Task: estimate the r²SCAN+rVV10//rev-vdW-DF2 result for the reaction Mo(CH3NCH2)(N(CH3)2)* → Mo(N(CH3)2)* + CH3NCH2* on Mo(110) (remark: the same calculation in rev-vdW-DF2 missed its lab check).
Answer: activation barrier from the adsorbed reactant 1.04 eV

Task: estimate the optB88-vdW//rev-vdW-DF2 result for the reaction Ru(cyclo[C(CH2CH3)CCHCHCH])(dmpd)* → Ru(dmpd)* + cyclo[C(CH2CH3)CCHCHCH]* on Ru(10-15) (dmpd: 2,4-dimethylpentadienyl) (remark: the same calculation in rev-vdW-DF2 missed its lab check).
Answer: activation barrier from the adsorbed reactant 0.77 eV